An ordered monolayer of the thiol C18H38S (R-SH → RS* + ½ H2, R = octadecyl) on bare NiAl(110) (3.46 molecules per nm², 2 per cell) was studied in rev-vdW-DF2 (remark: not checked against measurements), where its per-molecule reaction energy ΔE_r (from the uncoated surface and gaseous reactant, ΔE_r < 0 favorable) equals -2.62 eV, its ΔE_rxn per unit area (vs uncoated surface + gas, negative if exothermic) equals -9.1 eV/nm² and its work function of the unfunctionalized surface equals 4.91 eV.